Calculations on gamma-titanium aluminide (-3% uniaxial strain along [001]) with HISS yield a min. optical phonon freq. at Γ (imag. as negative) of 301.1 cm⁻¹.
With DFT-PBEsol, we obtain for NbCu2Al3 in P4/mmm (on the lattice of NbPd2Al3) a D(E) averaged from about 0.2 eV below to about 0.2 eV above EF of 0.416 states/eV per atom, a Drude ħω_p (rms average over x, y and z) of 5.179 eV, an unscreened plasma energy in the basal plane of 5.180 eV, a c-axis Drude plasma frequency of 5.178 eV, a mean ρ0 × λ over crystal directions of 11.47 10⁻¹⁶ Ω m² and a resistivity–mean free path product in the basal plane of 11.37 10⁻¹⁶ Ω m².
Calculations on Au2AgCuIn2 in C2 with DFT-r2SCAN yield a min. optical phonon freq. at Γ (imag. as negative) of 23.62 cm⁻¹.
Calculations on LaHfBiO6 in P312, No. 149 with TASK (remark: doubtful) yield a harmonic average of the effective mass of holes over crystal directions of 3.430 mₑ.
Calculations on Si2CN4 in Aea2 (+2.4% uniaxial strain along [100], other dimensions held) with DFT-HSE06 yield a calculated bandgap of 5.75 eV.
Calculations on Nb5W in C2/m, No. 12 with DFT-PBEsol yield a min. optical phonon freq. at Γ (imag. as negative) of 117.2 cm⁻¹.
Calculations on LaYTa2O8 in P2, No. 3 with DFT-HSE06 yield a calculated smallest direct gap of 5.883 eV.
With DFT-r2SCAN, we obtain for Ta3PdZn2 in P4/mmm, No. 123 a D(E) averaged from about 0.2 eV below to about 0.2 eV above EF of 0.523 states/eV per atom.
Calculations on Cd3Zn2STe4 in Cm, No. 8 with r2SCAN+SOC yield a calculated bandgap of 1.02 eV.
Calculations on Al3As2Sb in Imm2, No. 44 (+3% biaxial strain in the (010) plane) with SCAN+rVV10 yield a strain energy per atom of 19.43 meV per atom and an average of the two in-plane principal stresses (tension taken as positive) of 4.091 GPa.
With HSE12s, we obtain for MoRuGe in P-6m2, No. 187 a V/N of 14.1 Å³ per atom.
Calculations on Rb3K2I5 in Immm, No. 71 with DFT-PBEsol yield a conduction-band effective mass of 0.32 mₑ.
Calculations on Y5N4 in R-3m, No. 166 with r2SCAN+D3(BJ)-ATM yield a V/N of 16.6 Å³ per atom.
With CAM-B3LYP, we obtain for CdHg5S2Se4 in P1, No. 1 (+0.5% biaxial strain in the (001) plane) a calculated smallest direct gap of 2.460 eV.
With DFT-r2SCAN, we obtain for Sr4CaTe5 in I4/mmm an E_form of -2.01 eV atom⁻¹.
With r2SCAN+SOC, we obtain for Sr2Au in Pnnm, No. 58 (-1.2% biaxial strain in the (010) plane) a D(E) averaged from about 0.2 eV below to about 0.2 eV above EF of 0.598 states/eV per atom, a strain energy per atom of 1.161 meV per atom and an average of the two in-plane principal stresses (tension taken as positive) of -0.388 GPa.
Calculations on Co4Al5Si3 in P-43m, No. 215 with vdW-DF yield a D(E) averaged from about 0.4 eV below to about 0.4 eV above EF of 0.683 states/eV per atom.
With DFT-PBEsol, we obtain for SrScAl2 in Amm2, No. 38 a Hill-averaged Poisson ratio of 0.216, a polycrystalline longitudinal sound velocity of 5.106 km s⁻¹, an aggregate shear-wave velocity VS of 3.075 km s⁻¹ and a Debye temperature ΘD from the average sound velocity of 347.9 K.
Calculations on BaSr2MgAg2 in I4mm, No. 107 with DFT-HSE06 yield a calculated bandgap of 0.00 eV.
Calculations on W4NiGaC2 in P-6m2, No. 187 (on the lattice of V4NiGaC2) with DFT-HSE06 yield a D(E) averaged from about 0.2 eV below to about 0.2 eV above EF of 0.525 states/eV per atom.
Calculations on GaAl2N3 in I4/mmm, No. 139 (at 20 GPa) with DFT-PBEsol (remark: without LO-TO splitting) yield a highest phonon wavenumber at q = 0 (without LO–TO splitting) of 768 cm⁻¹.
Calculations on cubic Laves phase ZrCo2 (-1.6% uniaxial strain along [001]) with DFT-PBEsol yield a resistivity ρ at 300 K of 42.2 micro-ohm cm.
Calculations on trisodium phosphate in I-42m, No. 121 with DD-r2SCANH yield a calculated bandgap of 8.57 eV.
With DFT-PBEsol, we obtain for CdGa4Bi4Te in R3m, No. 160 a V/N of 32.2 Å³ per atom.